Simulation summary

With DFT (PBEsol), we obtain for the band of the rock of SiH2 bonded to Cl and Si (mixed with the motion of the slab's own bonds; one mode per cell) at the reacting site after the step SiH2Cl2(g) → SiH2Cl* + Cl* (at two neighbouring top atoms (bare Si and bare Si)) on otherwise hydrogen-terminated Si(111) surface (in-plane cell area of 1.2 nm²) (remark: not checked against measurements; the product may have lower forms) an infrared intensity per cell for polarization perpendicular to the surface of 0.0 km/mol.

Calculations on the gas-phase protolysis RuCp2 + CH3C(O)OH → Ru(CH3C(O)O)Cp + CpH with ωB97X-D3(BJ) yield a 298 K reaction entropy at 1 bar of 53.4 J/(mol K) and a zero-point vibrational energy contribution to the heat of reaction of -7.5 kJ/mol.

Calculations on Au migration by the vacancy mechanism in TiSi (space group Pnma) (on Si's site, paired with a vacancy of Si, axes b < c < a) with DFT (r2SCAN) (remark: not checked against measurements) yield a solute–vacancy binding energy (positive = attractive) of 0.10 eV.

Calculations on an Ag_i center in Al7BN8 (space group Cm) (ordered alloy, elemental reference states for all atomic chemical potentials) with hybrid DFT (HSE06) (remark: a lower state may be missing; not checked against measurements) yield a midgap formation energy of 4.85 eV, a favoured charge state with the Fermi energy at the middle of the band gap of 1 e, a formation energy E_f of the defect with charge +1 for a Fermi level at the top of the valence band of 2.33 eV, a formation energy E_f of the defect with charge 0 for a Fermi level at the top of the valence band of 5.86 eV and a formation energy E_f of the defect with charge -1 for a Fermi level at the top of the valence band of 9.80 eV.

With PBEsol on rescaled r²SCAN geometries, we obtain for a Br_i center in IrAl (space group Pm-3m) (in equilibrium with HBr and H2 at 1 bar each, compound phases excluded) (remark: not checked against measurements; the real crystal is probably full of vacancies, unlike this ideal one; the small cell strains the interstitial, raising its energy) a log₁₀ ceq (dissolved Br atoms per host atom, T = 100 °C) of -148.8, a log₁₀ ceq (dissolved Br atoms per host atom, T = 400 °C) of -84.6 and a log₁₀ ceq (dissolved Br atoms per host atom, T = 800 °C) of -54.7.

With HSE06//r²SCAN+rVV10, we obtain for the removal of one surface atom as H2O(g) on rearranged bare monoclinic HfO2(001) after adsorption of 11.4 HBr/nm² (surface area of 1.05 nm² per cell) (remark: not checked against measurements; a rebuilt layer, which a real surface needn't reach; an upper bound) a ΔE_removal at the most favorable site found, with any ligands drawn from the surface of 0.85 eV.

With DFT (r2SCAN), we obtain for an In atom (bonded to 6 O at 2.10 to 2.34 Å) in a-InGaO (In:Ga = 2:1) (undefected host, quenched structure no. 6) (remark: such values missed their lab check, which had only other elements; a learned potential made the glass) a ¹¹⁵In nuclear quadrupole coupling constant (C_Q) of 105 MHz and an EFG tensor asymmetry of 0.68.

With r²SCAN with a full core hole, we obtain for an O atom (neighbours Ga at 1.85 Å (which has 5 O), Zn at 2.15 Å (4 O), In at 2.23 Å (6 O), In at 2.25 Å (5 O); 2.44 Å from the defect) at an O vacancy (charge +2; the missing O was bonded to 2 In and 1 Ga; nearest metals Ga at 2.3 Å, In at 2.5 Å, Zn at 2.6 Å, In at 2.9 Å and Zn at 3.2 Å) in a-InGaZnO4 model prepared by cooling at 3 K/ps (remark: such values missed their lab check; a learned potential made the glass; includes a lasting rearrangement of the glass) an O K-edge absorption onset shift relative to the same atom without the defect of 0.35 eV and an O K-edge absorption centroid shift relative to the same atom without the defect of 0.03 eV.